Computed values

- Hf2Zr2N3 (C2/m, no. 12): r²SCAN shear modulus 117 GPa, Young's modulus 299 GPa, Poisson ratio 0.27, density 10.2 g/cm³, hydrostatic bulk modulus 219 GPa, universal anisotropy index 0.18
- Ca2NiRhO6 (C2/m, no. 12): r²SCAN+U shear modulus 48.5 GPa, Young's modulus 131 GPa, Poisson ratio 0.35, density 4.99 g/cm³, hydrostatic bulk modulus 148 GPa, universal anisotropy index 1.5
- KNd2CuS4 (Cmcm): r²SCAN shear modulus 29.8 GPa, Young's modulus 75.2 GPa, Poisson ratio 0.26, density 4.37 g/cm³, hydrostatic bulk modulus 52.0 GPa, universal anisotropy index 0.34
- Zr4PN2S (P-6m2, no. 187): r²SCAN shear modulus 108 GPa, Young's modulus 272 GPa, Poisson ratio 0.25, density 6.28 g/cm³, hydrostatic bulk modulus 184 GPa, universal anisotropy index 0.26